1. CsRbMgFeH₆ (P3m1, no. 156): DFT-PBEsol energy of formation -0.29 eV/atom
2. GeSe (Imm2, no. 44): MS-PBEl (remark: doubtful: it includes the strain energy of another functional's geometry) energy of formation -0.10 eV/atom; vs experiment: GeSe (Pnma): formation enthalpy = -50.3 kJ/mol (298.15 K, fluorine combustion calorimetry)
3. Nb₅VCoRh (Pmm2, no. 25): DFT (LDA) (remark: doubtful: it includes the strain energy of another functional's geometry) energy of formation -0.14 eV/atom
4. Zn₃V₂O₈ (Cmce, no. 64): optB86b-vdW (remark: doubtful: it includes the strain energy of another functional's geometry) energy of formation -2.10 eV/atom
5. MgCd₂Te₃ (Cc, no. 9): DFT-HSE06 energy of formation -0.75 eV/atom
6. MgSc₂SnSi (Pmc2₁, no. 26): DFT-PBEsol energy of formation -0.61 eV/atom
7. NbTeSeI₂ (C2/m, no. 12): MACE-MPA-0+D3(BJ) (machine-learned potential) energy of formation -0.69 eV/atom
8. Nb3W3Mo2 (Immm): DFT-HSE06 (remark: doubtful: it includes the strain energy of another functional's geometry) energy of formation -0.09 eV/atom
9. CuAgAl₁₂ (C2/m, no. 12): PET-OMAD-S (machine-learned potential) energy of formation -0.02 eV/atom
10. Sn₅SiC₂ (Pm, no. 6): DFT-PBEsol energy of formation 0.63 eV/atom
11. Pd₃Pt₃CoAl₂ (Cm, no. 8): PET-OMat-S (machine-learned potential) energy of formation -0.56 eV/atom
12. Bi₂SeS₃ (Cm, no. 8): rMS-RPBEl (remark: doubtful: it includes the strain energy of another functional's geometry) energy of formation -0.13 eV/atom
13. NbPd2 (I4/mmm): mBEEF (remark: doubtful: it includes the strain energy of another functional's geometry) energy of formation -0.45 eV/atom
14. Li₃Ag₈ (C2/m, no. 12): vdW-DF-cx (remark: doubtful: it includes the strain energy of another functional's geometry) energy of formation -0.12 eV/atom
15. La3Pt2Ge4 (C2/m): DFT (LDA) (remark: doubtful: it includes the strain energy of another functional's geometry) energy of formation -1.01 eV/atom
16. BeHg₄Te₅ (Cm, no. 8): DFT-HSE06 energy of formation -0.29 eV/atom
17. LiCdI₃ (C2/m, no. 12): r²SCAN-L (remark: doubtful: it includes the strain energy of another functional's geometry) energy of formation -1.06 eV/atom
18. TaSn2 (P6222): r²SCAN+SOC (remark: doubtful: it includes the strain energy of another functional's geometry) energy of formation 0.13 eV/atom
19. SnPt₂STe₃Se₂ (Cm, no. 8): r²SCAN+D3(BJ) energy of formation -0.35 eV/atom
20. NbRhCuIn (F4̄3m, no. 216): DFT-r2SCAN energy of formation -0.27 eV/atom
21. Ag₂Au₃Sn (C2, no. 5): WC energy of formation -0.07 eV/atom
22. Mg₂Ge₂PSb₂As (C2, no. 5): DFT-r2SCAN energy of formation -0.22 eV/atom
23. Hf₂ScRu₄In (P2/m, no. 10): r²SCAN+SOC (remark: doubtful: it includes the strain energy of another functional's geometry) energy of formation -0.65 eV/atom
24. eulytine (Bi₄Si₃O₁₂): DFT-PBEsol energy of formation -2.07 eV/atom
25. BiSbGa₂O₆ (Cm, no. 8): DFT-PBEsol energy of formation -1.62 eV/atom
26. MgZn₃O₄ (Pmmm, no. 47): DFT-PBEsol energy of formation -1.74 eV/atom
27. PdPtSe₄ (P2₁/c, no. 14): DFT-r2SCAN energy of formation -0.24 eV/atom
28. LaPt₃Al₂ (Cmcm, no. 63): rev-vdW-DF2 (remark: doubtful: it includes the strain energy of another functional's geometry) energy of formation -1.05 eV/atom
29. Al2GeO5 (Pnnm): DFT-PBEsol energy of formation -2.62 eV/atom
30. V₂FeS₄ (Pm, no. 6): PET-OMat-S (machine-learned potential) energy of formation -0.79 eV/atom
31. Sc₆GeSe₂S₃ (C2/m, no. 12): r²SCAN-L (remark: doubtful: it includes the strain energy of another functional's geometry) energy of formation -1.76 eV/atom
32. CaRhBi (Pnma): TM (remark: doubtful: it includes the strain energy of another functional's geometry) energy of formation -0.55 eV/atom